First-principles data

With transition-state theory on optB88-vdW//r2SCAN+rVV10, we obtain for the reaction [C2H3O2]* + Ru(dmbd)(CO)3 → [C2H3O2]Ru(dmbd)(CO)2* + CO (Ru(dmbd)(CO)3 = tricarbonyl(2,3-dimethylbutadiene)ruthenium) at a full inhibitor layer of acetic acid (bound by AcOH → C2H3O2* + ½ H2; 5.6 per nm²) on bare TiN(100) (1.78 nm² cell, gas at 10 Pa) (remark: not checked against measurements; from a constrained structure, not a true saddle; its electronic state is in doubt; the final products' energy is unknown; with estimated vibrations) a log10 of the site-normalised net rate (s⁻¹) at 150 °C, parallel reactions not considered of -47.5, a log10 of the site-normalised net rate (s⁻¹) at 250 °C, parallel reactions not considered of -39.1 and a log10 of the site-normalised net rate (s⁻¹) at 350 °C, parallel reactions not considered of -33.4.
Calculations on Zn on Si's site next to interstitial F in diamond cubic Si (Fd-3m) (charge 0, spin 1/2, about Cs symmetry, nucleus: F with 1 Si at 1.65 Å and 1 Zn at 2.07 Å, part of the defect, 2.89 Å from the atom with the most spin) with HSE06 (remark: in a test radical the isotropic part was over 25% off the all-electron value) yield an a_iso(¹⁹F) of 60.6 MHz and a ¹⁹F dipolar hyperfine coupling T (A∥ = A_iso + 2T) of 13.7 MHz.
With r2SCAN, we obtain for a Ga atom (bonded to 5 O; 3.85 Å from the defect) at interstitial H (charge -1; as a hydroxyl; nearest metals Ga at 2.5 Å, Ga at 2.5 Å, Zn at 2.6 Å, Zn at 2.7 Å and Ga at 3.1 Å) in amorphous Ga-Zn oxide (Ga:Zn = 2:1) (remark: such values missed their lab check; a learned potential made the glass; metals trap two of the electrons, and in HSE06 such forms are almost never as stable as charge +1; includes a lasting rearrangement of the glass) a C_Q(⁷¹Ga) of 14.8 MHz and a η (EFG) of 0.73.
With r2SCAN+rVV10, we obtain for a 4-atom W cluster on W(110) (unreacted with the surface) (remark: this method missed its lab check) an energy of the heaped or upright form less the flat-lying form of 2.75 eV.